DFT results

We ran r2SCAN+rVV10 on In₃Se in R-3m and found that its shear modulus μ is 19.9 GPa, its Young's modulus E is 51.7 GPa, its transverse contraction ratio is 0.30, its D_calc is 6.73 g/cm³, its modulus of hydrostatic compression is 42.5 GPa and its elastic anisotropy (universal index) is 2.4.

When ThSnI₆ in P-31c is calculated with r2SCAN+rVV10, the shear modulus μ is 9.1 GPa, the Young's modulus E is 23.5 GPa, the transverse contraction ratio is 0.29, the D_calc is 5.32 g/cm³, the modulus of hydrostatic compression is 18.9 GPa and the elastic anisotropy (universal index) is 0.35.

When Hf₃Ru₄Ge in Pmmm is calculated with r2SCAN, the shear modulus μ is 109 GPa, the Young's modulus E is 280 GPa, the transverse contraction ratio is 0.28, the D_calc is 13.1 g/cm³, the modulus of hydrostatic compression is 216 GPa and the elastic anisotropy (universal index) is 0.15.

When Sc₃GaO in Pm-3m is calculated with r2SCAN, the shear modulus μ is 74.0 GPa, the Young's modulus E is 182 GPa, the transverse contraction ratio is 0.23, the D_calc is 4.49 g/cm³, the modulus of hydrostatic compression is 113 GPa and the elastic anisotropy (universal index) is 0.01.

When Ba₃Hf₂O₇ in I4/mmm is calculated with r2SCAN, the shear modulus μ is 74.5 GPa, the Young's modulus E is 189 GPa, the transverse contraction ratio is 0.27, the D_calc is 7.70 g/cm³, the modulus of hydrostatic compression is 134 GPa and the elastic anisotropy (universal index) is 0.30.

We ran r2SCAN+rVV10 on RbGeBr3 in R3m and found that its shear modulus μ is 9.2 GPa, its Young's modulus E is 22.8 GPa, its transverse contraction ratio is 0.23, its D_calc is 3.93 g/cm³, its modulus of hydrostatic compression is 13.7 GPa and its elastic anisotropy (universal index) is 1.6.

When SrIn2Te2Se2 in Cccm is calculated with r2SCAN+rVV10, the shear modulus μ is 9.7 GPa, the Young's modulus E is 26.1 GPa, the transverse contraction ratio is 0.34, the D_calc is 5.31 g/cm³, the modulus of hydrostatic compression is 27.2 GPa and the elastic anisotropy (universal index) is 8.9.

We ran r2SCAN+rVV10 on C₂H₇GdO₈S in P-1 and found that its shear modulus μ is 24.8 GPa, its Young's modulus E is 64.5 GPa, its transverse contraction ratio is 0.30, its D_calc is 3.36 g/cm³, its modulus of hydrostatic compression is 51.8 GPa and its elastic anisotropy (universal index) is 1.2.